DFT results

We ran optB88-vdW on ScAlO3 [R32, No. 155] and found that its calculated band gap is 4.40 eV.